Simulation summary

According to BEEF-vdW, Br4CsGa (space group Pnma) has a computed widest gap near the Fermi level of 3.512 eV and a computed gap between filled and empty levels of 3.512 eV.
At the rVV10 level, ZrMoS2Te2 (space group Cm) shows a lowest optical phonon at the zone centre (negative if imaginary) of 79.63 cm⁻¹.